compound & space group & method & elastic-constant Debye temperature TD [K] \\
\hline
NaIrS2 & P-3m1, trigonal & vdW-DF3-opt2 & 321.1 \\
LaScPd5PtSi & Cm, monoclinic & SevenNet-l3i5 (machine-learned potential) & 213.4 \\
Ti2TaBi & P4/mmm, tetragonal & DFT-PBEsol & 314.4 \\
Sr2IrPtSn4 & Amm2, orthorhombic & DFT-PBEsol & 216.8 \\
AuAgBiSe3 & P2_1/m, monoclinic & DFT-PBEsol & 119.1 \\
La2GaTe & R-3m, rhombohedral & DFT-PBEsol & 196.5 \\
BaMnP2S8 & P-3 & DFT-PBEsol & 347.2 \\
TaCrMo4 & P2/m, monoclinic & DFT-PBEsol & 429.6 \\
V2IrRh5 & Amm2, orthorhombic & DFT-r2SCAN & 484.5 \\
ScLuS3 & Pnma, orthorhombic & PET-OMAD-S (machine-learned potential) & 305.1 \\
Ti2GeN & R-3m, rhombohedral & DFT-PBEsol & 432.9 \\
Rh3Co2Al5 & P2/m, monoclinic & PET-OMat-S (machine-learned potential) & 505.9 \\
Y2GaTe & R-3m, rhombohedral & DFT-r2SCAN & 254.2 \\
Mo2WPt12 & I4/m, tetragonal & EAM (force field) & 205.8 \\
CdPbAsSb & Cm, monoclinic & DFT-PBEsol & 146.8 \\
Zr3Ti3CoS2 & P-62m, hexagonal & DFT-HSE06 & 500.8 \\
TiTaW & P3m1, trigonal & DFT-PBEsol & 302.7 \\
ScHfTaO6 & P4_2nm, tetragonal & DFT-PBEsol & 522.8 \\
RbAlSe2 & C2/c, monoclinic & PET-MAD-S 1.6+D3(BJ) (machine-learned potential) & 173.1 \\
BaAg2SnTe2SSe & P1, triclinic & MACE-MPA-0 (machine-learned potential) & 135.8 \\
BaCaSnP2 & Cmc2_1, orthorhombic & MACE-MPA-0 (machine-learned potential) & 236.6 \\
Sn3Se4 & C2/m, monoclinic & DFT-PBEsol & 170.7 \\
BaYCuSe3 & P21/m & DFT-PBEsol & 250.8 \\
PdPt3Ge2 & Pmc2_1, orthorhombic & DFT-PBEsol & 197.3 \\
SrCd6Zn3Ag & P-6m2 & PET-OMat-S (machine-learned potential) & 162.5 \\
In2Al2PSb3 & Cm & PET-MAD-S 1.6 (machine-learned potential) & 246.3 \\
La2Pd2Zn & C2/m, monoclinic & DFT-PBEsol & 199.8 \\
Ag2Au7Cu & Pm, monoclinic & EAM (force field) & 185.8 \\
Nb5Pt & P-1, triclinic & DFT-r2SCAN & 314.5 \\
ZrNbSb & Fmmm, orthorhombic & DFT-r2SCAN & 281.6 \\
Zr2MoSi6 & C222, orthorhombic & DFT-PBEsol & 628.8 \\
Nb2CN & Imm2, orthorhombic & SevenNet-0 (machine-learned potential) & 616.9 \\